Computed values

compound; symmetry; case; functional; remark; result
TaC; Fm-3m; diffusion of interstitial Pd; r2SCAN; -; "Bader charge of Pd (at the transition state) -0.32 e; magnetic moment of Pd (at the transition state) 0 μB; relaxation volume (at the transition state) 25.4 Å³; shortest Pd-C distance (at the transition state) 1.95 Å; shortest Pd-Ta distance (at the transition state) 2.25 Å"
amorphous In-Ga-Zn-O (In:Ga:Zn = 3:1:1); -; O atom (bonded to 3 In and 1 Ga at 1.89 to 2.40 Å), undefected host, quenched structure no. 6; r²SCAN with semicore states; "such values missed their lab check; a learned potential made the glass"; quadrupole coupling C_Q of ¹⁷O -3.15 MHz
amorphous In-Ga oxide (In:Ga = 1:2); -; O atom (bonded to 3 Ga at 1.86 to 2.07 Å), defect-free, quenched sample 4; r²SCAN with semicore states; "such values missed their lab check; a learned potential made the glass; the sign means little, as η is near 1"; quadrupole coupling C_Q of ¹⁷O 5.48 MHz
pristine β-Ga2O3(010); -; "N atom (bonded to 2 C and Si, and to Ga of the surface; one of 2 alike) of intact adsorbed SiMe2(NMe2)2, coverage = 0.73/nm2"; PBEsol ΔSCF on r²SCAN+rVV10 geometries; "its lab check passed, but had no case like this; the surface is metastable, as it has a lower form; at best metastable, as a reacted form is lower"; core-level N 1s binding energy (from the vacuum level of the adsorbate-free surface, calibrated to one measured line) 406.13 eV